Ge (Fd-3m, No. 227), ordered alloy with Pb substituting for 1 of 16 Ge atoms, charge-neutral Ge15Pb cell with F-43m symmetry, sheared on the (111) plane in the [11-2] direction, remaining stresses relaxed to zero / DFT (r2SCAN) (remark: on a k-mesh that may miss the band edges) / calculated band gap at 0% shear strain (highest occupied to lowest unoccupied level, zero if the dopant adds carriers): 0.00 eV / calculated band gap at 1.4% shear strain (highest occupied to lowest unoccupied level, zero if the dopant adds carriers): 0.06 eV / calculated band gap at 3.5% shear strain (highest occupied to lowest unoccupied level, zero if the dopant adds carriers): 0.08 eV / calculated band gap at 7% shear strain (highest occupied to lowest unoccupied level, zero if the dopant adds carriers): 0.00 eV / calculated band gap at 10.5% shear strain (highest occupied to lowest unoccupied level, zero if the dopant adds carriers): 0.00 eV / calculated band gap at 14% shear strain (highest occupied to lowest unoccupied level, zero if the dopant adds carriers): 0.00 eV